First-principles data

When Hf2TiCu (P4/mmm, no. 123) is calculated with DFT-r2SCAN, the nearest-neighbour Hf–Cu distance is 2.82 angstrom and the nearest-neighbour Hf–Ti distance is 2.99 angstrom.

We ran r2SCAN+rVV10 on CdTlSb (Pnma, no. 62) and found that its rigidity modulus is 12.6 GPa, its E is 34.3 GPa, its Poisson's ratio is 0.36, its volumetric mass density is 8.46 g/cm^3, its K is 40.7 GPa and its universal anisotropy is 4.0.

We ran DFT-r2SCAN on MoPt6Ga (P4/mmm, no. 123) and found that its rigidity modulus is 85.0 GPa, its E is 229 GPa, its Poisson's ratio is 0.35, its volumetric mass density is 18.3 g/cm^3, its K is 253 GPa and its universal anisotropy is 0.22.

When SrCoGa4 (Pmma) is calculated with DFT-r2SCAN, the volume-normalised absorption cross-section of a small spherical particle in water over 400–700 nm is 13 μm²/μm³ and the volume-normalised absorption cross-section of a small spherical particle in water over 700–1350 nm is 4.0 μm²/μm³.

When ordered BaPt2Sn0.5Ge1.5 (P-4m2, no. 115) is calculated with DFT-r2SCAN, the interband ε2 at 3 eV is 6.1 and the interband ε2 at 5 eV is 7.0.

We ran r2SCAN+rVV10 on PbHgCl4 (C2/c, no. 15) and found that its E_hull is 27 meV per atom, its E_coh is 2.64 eV/atom, its volumetric mass density is 5.61 g/cm^3 and its SOC-corrected formation energy is -1.069 eV/atom.

When Ca2LaCu2GaO7 (Ima2, no. 46) is calculated with r2SCAN+U, the ΔHf is -2.40 eV/atom.

When TaVO4 (P21/c, no. 14) is calculated with r2SCAN+U, the 11 component of the elastic stiffness tensor in Voigt notation is 323 GPa, the 12 component of the elastic stiffness tensor in Voigt notation is 183 GPa, the 13 component of the elastic stiffness tensor in Voigt notation is 161 GPa, the 22 component of the elastic stiffness tensor in Voigt notation is 297 GPa, the 23 component of the elastic stiffness tensor in Voigt notation is 179 GPa and the 33 component of the elastic stiffness tensor in Voigt notation is 384 GPa.

We ran r2SCAN+rVV10 on KAlTe2 (C2/c, no. 15) and found that its ΔHf is -0.94 eV/atom.

When BaCa4Zn2 (Cmmm, no. 65) is calculated with DFT-r2SCAN, the energy width ΔE of the hyperbolic window is 0.00 eV and the average imaginary part of the interband relative permittivity (800–2500 nm) is 34.

When TaMo2B2 (P4/mbm) is calculated with DFT-r2SCAN, the density of states at the Fermi level with spin-orbit coupling is 0.44 per eV per atom.

When LaPtCuSn2 (P4/nmm) is calculated with DFT-r2SCAN, the volumetric mass density is 9.51 g/cm^3.